DFT results

## diamond-cubic C, interstitial Co diffusion, net charge 0, unpaired electrons: 1
HSE06 results
E$_{mig}$ for diffusion in three dimensions: 0.51 eV

## Si, W migration by the interstitial mechanism, diamond-cubic, charge +1, unpaired electrons: 1
CCSD(T) embedded in RPA+ results
remark: If the spin changes on the way, to 3 unpaired electrons, the barrier in r2SCAN could be as low as 2.05 eV; If the spin changes on the way, to 3 unpaired electrons, the barrier in HSE06 could be as low as 1.92 eV
E$_{mig}$ for diffusion in three dimensions: 2.37 eV

## rutile TiO$_2$, migration of the O vacancy, doubly positive
r²SCAN results
remark: In 72 sites r2SCAN's value is 1.66 eV, so it may not be converged with the cell's size; not checked against measurements
E$_m$ (third-shortest jump, 2.95 Å): 1.88 eV

## 4H-SiC in P6$_3$mc, #186, interstitial Li diffusion, singly positive
r²SCAN results
migration barrier in the (0 0 1) plane: 2.01 eV
upper bound on the 3D migration barrier: 2.06 eV

## C40 VSi2 in P6422, Si migration by the interstitial mechanism, path: the easiest
r2SCAN on a learned potential's paths results
migration energy: 0.82 eV

## CaNi$_2$Fe(PO$_4$)$_3$ in Imma, #74, migration of the Ca vacancy, ion charge: 2, path: the easiest
HSE06 on a learned potential's paths results
migration energy: 0.90 eV

## bixbyite Y$_2$O$_3$, interstitial K diffusion, singly positive
RPA+ on HSE06's orbitals results
remark: this method missed its lab check
E$_{mig}$ for diffusion in three dimensions: 1.66 eV

## garnet Y$_3$Al$_5$O$_{12}$, interstitial C diffusion, net charge +4
RPA+ on HSE06's orbitals results
remark: this method missed its lab check
E$_{mig}$ for diffusion in three dimensions: 2.20 eV

## gallium arsenide (GaAs), interstitial Zn diffusion, doubly positive
r²SCAN results
E$_{mig}$ for diffusion in three dimensions: 0.44 eV

## zinc oxide (ZnO), interstitial Li diffusion, singly positive
RPA+ on r2SCAN's orbitals results
remark: this method missed its lab check
diffusion barrier along [0 0 1]: 0.68 eV

## ZnS in F-43m, Cu migration by the interstitial mechanism, zinc-blende, charge +1
HSE06 results
barrier to long-range migration in three dimensions: 0.47 eV

## rutile GeO$_2$ in P4$_2$/mnm, #136, interstitial Fe diffusion, doubly positive
r²SCAN results
remark: At the highest saddle the closed shell isn't the lowest electronic state; If the spin changes on the way, to 4 unpaired electrons, the barrier in r2SCAN could be as low as 0.62 eV; If the spin changes on the way, to 2 unpaired electrons, the barrier in r2SCAN in the smaller cell could be as low as 1.18 eV
migration energy barrier along the [0 0 1] direction: 2.79 eV
upper bound on the 3D migration barrier: 3.02 eV

## EuTl$_3$ intermetallic in Pm-3m, #221, migration of the Tl vacancy, path: the easiest
r2SCAN on a learned potential's paths results
migration energy: 0.35 eV

## InGaZnO4 in P2/m, Al migration by the interstitial mechanism, ordered crystalline, charge +3
HSE06 results
remark: r2SCAN's barrier changed by +0.46 eV from the smaller supercell to the larger, so it may not be converged in the cell's size; In r2SCAN a form with the displaced host atom further from the guest, or the host further rearranged, lies up to 0.2 eV below the lowest compact form
migration energy barrier along the [0 1 0] direction: 1.47 eV

## cadmium telluride (CdTe), interstitial Al diffusion, singly positive
RPA+ on r2SCAN's orbitals results
remark: this method missed its lab check
E$_{mig}$ for diffusion in three dimensions: 0.44 eV

## calcium oxide (CaO), migration of the Ca vacancy, doubly negative
RPA+ on HSE06's orbitals results
remark: not checked against measurements
barrier height for a single migration step of 3.39 Å (shortest jump length): 2.18 eV

## zircon-type HfSiO$_4$ in I4$_1$/amd, #141, diffusion of O-site C via O vacancies, net charge 0
r²SCAN results
remark: In r2SCAN a form with the empty site further from the guest, or the host further rearranged, lies up to 0.8 eV below the lowest compact form
migration energy barrier along the [1 0 0] direction: 1.94 eV
upper bound on the 3D migration barrier: 2.22 eV

## polar orthorhombic HfO$_2$ in Pca2$_1$, #29, diffusion of Hf-site Sc via Hf vacancies, net charge -5
r²SCAN results
remark: The guest and the vacancy have formal charges of one sign, so they may repel, and be kept together only by the definition; The r2SCAN search in 96 sites also met a path whose top is at only about 2.2 eV
migration energy barrier along the [0 0 1] direction: 2.68 eV
energy of the highest-lying transition state in which the impurity atom moves: 1.65 eV
activation barrier for migration along the (0 1 0) plane (upper bound): 2.96 eV
upper bound on the 3D migration barrier: 3.91 eV

## AgCd2GaS4 in Pmn21, Ag migration by the interstitial mechanism, charge: 1, path: the easiest
r2SCAN on a learned potential's paths results
migration energy: 0.17 eV

## hexagonal La$_2$O$_3$ in P-3m1, #164, interstitial Cl diffusion, singly negative
r²SCAN results
remark: In r2SCAN a form with the displaced host atom further from the guest, or the host further rearranged, lies up to 0.4 eV below the lowest compact form
migration barrier in the (0 0 1) plane: 0.95 eV
upper bound on the 3D migration barrier: 2.21 eV

## Ge, interstitial Mn diffusion, singly positive, unpaired electrons: 4
r²SCAN results
remark: At the lowest form or the saddle a carrier is only weakly bound, and spreads over much of the supercell
barrier to long-range migration in three dimensions: 0.23 eV

## M'-YTaO$_4$ in P2/c, #13, migration of the O vacancy, ion charge: -2, path: the easiest
HSE06 on a learned potential's paths results
migration energy: 1.04 eV

## CaF2 in Fm-3m, F migration by the vacancy mechanism, charge: -1, path: the easiest
r2SCAN on a learned potential's paths results
migration energy: 0.28 eV

## β-Ga$_2$O$_3$, interstitial He diffusion, net charge 0
CCSD(T) embedded in RPA+ results
remark: this method missed its lab check
diffusion barrier along [0 1 0]: 0.61 eV